AuPd2In (P4/mmm) / PBEsol / elastic Debye temperature: 285.9 K
orthorhombic Ge7C (Amm2) / PET-MAD-S 1.6 (machine-learned potential) / elastic Debye temperature: 361.1 K